We ran HISS on the Y$_{\mathrm{Ti}}$ defect in rutile (TiO$_{2}$) (net spin 1 μB at charge 0 and 0 μB at charge -1) (remark: depends on the cell's size; from an extrapolated curve; such barriers missed their lab check, and real ones can be far lower) and found that its Marcus capture barrier (electron capture at charge 0) is 0.53 eV.
When the W$_{\mathrm{Al}}$ defect in α-Al$_{2}$O$_{3}$ (space group R-3c) (net spin 1 μB at charge +2 and 2 μB at charge +1) is calculated with r²SCAN (remark: a lower state was found; such barriers missed their lab check, and real ones can be far lower), the Marcus capture barrier (hole capture at charge +1) is 0.39 eV.
When the P$_{\mathrm{Si}}$-V$_{\mathrm{Si}}$ complex in 4H-SiC (space group P6$_{3}$mc) (on the hexagonal site of Si and the quasi-cubic site of Si, net spin 3 μB at charge 0 and 2 μB at charge -1, in a metastable form at charge 0) is calculated with r²SCAN (remark: such barriers missed their lab check, and real ones can be far lower), the Marcus capture barrier (electron capture at charge 0) is 0.98 eV, the classical capture barrier from the configuration-coordinate curves (hole capture at charge -1) is 1.18 eV and the Marcus capture barrier (hole capture at charge -1) is 1.04 eV.
We ran r²SCAN on the Sn$_{\mathrm{Si}}$-Zn$_{\mathrm{Si}}$ complex in Si (net spin 0 μB at charge 0 and 1 μB at charge -1) (remark: other motions may carry the capture; such barriers missed their lab check, and real ones can be far lower) and found that its Marcus capture barrier (hole capture at charge -1) is 0.15 eV.
We ran r²SCAN on Ca on Ga's site next to a vacancy of O in β-Ga2O3 (space group C2/m) (on the Ga site with 4 O neighbours at a mean 1.84 Å and the O site with 3 Ga neighbours at a mean 1.91 Å, net spin 1 μB at charge +2 and 0 μB at charge +1, in a metastable form at charge +1) (remark: one charge would lose its carrier to a band; from an extrapolated curve; such barriers missed their lab check, and real ones can be far lower) and found that its Marcus capture barrier (electron capture at charge +2) is 1.20 eV.
When the Pt$_{\mathrm{Mg}}$ defect in MgO (net spin 2 μB at charge 0 and 1 μB at charge -1) is calculated with r²SCAN (remark: such barriers missed their lab check, and real ones can be far lower), the Marcus capture barrier (electron capture at charge 0) is 0.00 eV, the classical capture barrier from the configuration-coordinate curves (hole capture at charge -1) is 1.53 eV and the Marcus capture barrier (hole capture at charge -1) is 1.25 eV.
We ran HISS on the Rh$_{\mathrm{Hf}}$ defect in HfZrO$_{4}$ (space group Pc) (net spin 1 μB at charge -2 and 0 μB at charge -3, in a metastable form at charge -2) (remark: the host also self-traps holes; such barriers missed their lab check, and real ones can be far lower) and found that its Marcus capture barrier (hole capture at charge -3) is 2.16 eV.